compound & space group & theory & Ba₄Se₃Te–Ba₄S₃Te mixing energy (Pmmm endmembers as reference) [meV/atom] \\
\hline
Ba₄S₂SeTe & Pmmm, orthorhombic & rev-vdW-DF2 & 16.72 \\